Calculations on the fluorinated anatase TiO2 (001) surface bearing 4.7 terminal F/nm² (1.28 nm² surface cell) with HSE06//r²SCAN+rVV10 yield a VBM of the upper half of the slab vs. vacuum of -9.75 eV and a local LUMO energy in the slab's upper half (vacuum level as zero) of -5.72 eV.

With r²SCAN+rVV10, we obtain for F-substituted AlN(0001) (3.0 N per nm² → 3 F each, F/Al_top = 3/4) (1.00 nm² surface cell) (remark: a rebuilt layer, which a real surface needn't reach; the polar slab has an unscreened field) a VBM of the upper half of the slab vs. vacuum of -8.38 eV and a local LUMO energy in the slab's upper half (vacuum level as zero) of -3.57 eV.

With r²SCAN+rVV10, we obtain for Ge(110) bearing one H per top Ge atom, following adsorption of 0.7 HF per nm² (1.36 nm² surface cell) (remark: a rebuilt layer, which a real surface needn't reach; this method missed its lab check on level shifts) a VBM of the upper half of the slab vs. vacuum of -4.88 eV and a local LUMO energy in the slab's upper half (vacuum level as zero) of -3.85 eV.

With HSE06//r²SCAN+rVV10, we obtain for SrO-terminated tetragonal SrTiO3(001), hydroxylated and reconstructed, with bridging OH (two Sr each) and lattice OH, and Br in place of 3.3 OH per nm² (1.21 nm² surface cell) a VBM of the upper half of the slab vs. vacuum of -8.28 eV and a local LUMO energy in the slab's upper half (vacuum level as zero) of -4.78 eV.